Computed values

| formula | space group | system | measured | method | remark | calculated band gap [eV] |
|---|---|---|---|---|---|---|
| Sn2SeS3 | R-3m | - | - | DFT-HSE06 | - | 1.6 |
| tetragonal BaO2 | I4/mmm, No. 139 | - | - | DFT-HSE06 | - | 3.9 |
| palladium copper antimonide (PdCu4Sb) | F-43m, No. 216 | shear strain of +2.25% between the [001] and [110] directions | - | r2SCAN+SOC | - | 0.0 |
| CaSc2Au3 | P4/mmm | on the lattice of CaY2Au3 | - | HISS | - | 0.0 |
| barium palladium telluride (BaPdTe) | F-43m, No. 216 | at the lattice parameters of CaPdTe | - | DFT-HSE06 | - | 1.4 |
| NiAuSn | I4/mmm | -1.5% uniaxial strain along [100] | - | DFT-HSE06 | - | 0.0 |
| ZrNi6Al | P4/mmm | - | - | HISS | - | 0.0 |
| PbSSnTe | C2/m, No. 12 | - | - | DFT-HSE06 | - | 0.4 |
| CaF2 | Fm-3m | -1% uniaxial strain along [110] | unstrained CaF2 (Fm-3m): band gap 12.0 eV (approximate value) | DFT-HSE06 | - | 9.5 |
| Ba-Ca-Au-Bi compound BaCaAu2Bi2 | C2/m, No. 12 | - | - | DFT-r2SCAN | - | 0.0 |
| stannite Cu2MnSnSe4 | I-42m | -1% biaxial strain in the (001) plane | unstrained Cu2MnSnSe4 (kesterite, I-4): band gap 0.88 eV (direct) | DFT-HSE06 | doubtful | 0.8 |
| CsH2I4Rb | I422, No. 97 | - | - | GW (G0W0@r2SCAN) | - | 6.0 |